First-principles data

crystal; symmetry; functional; result
hexagonal ScRh2Be3; P6/mmm; r2SCAN; "crystallographic density D_x 6.03 g/cm³; decomposition energy ΔE_d (compound minus competing phases) 120 meV atom⁻¹; cohesive energy 4.97 eV atom⁻¹; D(E_F) 0.41 per eV per atom"
tetragonal Ni3CuZn4; I4/mmm; r2SCAN; ΔE_f -0.21 eV atom⁻¹
trigonal Nb5W; P-3m1; PBEsol; "ω_ln 14.8 meV; λ_L (clean limit) 34 nm; clean-limit coherence length 57 nm; relative width of the superconducting gap distribution on the Fermi surface 26 %; product λ⟨ω²⟩ of EPC constant and mean square phonon frequency 285 meV²"
orthorhombic ScSeBr; Pmmn; derived from a calculation of effective masses (r2SCAN on HSE06+D3's structure, without spin-orbit coupling); avg. in-plane m_h* from r2SCAN 0.39 m_0